{"compound": "4H-SiC", "space_group": "P63mc", "system": "Mg on Si's site next to Si on C's site, 4H polytype, charge +3, Cs symmetry, atom: the defect's Si, with 4 C, 1 Mg and 3 Si as neighbours", "method": "r2SCAN meta-GGA", "largest principal self-force constant with all other atoms frozen [eV/Å²]": 32.2, "on-site force constant along the intermediate principal axis (all other atoms fixed) [eV/Å²]": 28.6, "on-site force constant along the softest direction (all other atoms fixed) [eV/Å²]": 23.7}
{"compound": "2H-tungsten diselenide", "space_group": "P6₃/mmc, No. 194", "system": "tantalum replacing tungsten complexed with oxygen replacing selenium, 2H polytype, at the measured lattice, charge -1, Cs symmetry, atom: the defect's O, with 2 W and 1 Ta as neighbours", "method": "r2SCAN meta-GGA", "largest principal self-force constant with all other atoms frozen [eV/Å²]": 15.1, "on-site force constant along the intermediate principal axis (all other atoms fixed) [eV/Å²]": 13.5, "on-site force constant along the softest direction (all other atoms fixed) [eV/Å²]": 13.4}